B2 MoW (Pm-3m) by WC => average DOS within approximately ±0.4 eV of the Fermi level 0.553 states/eV per atom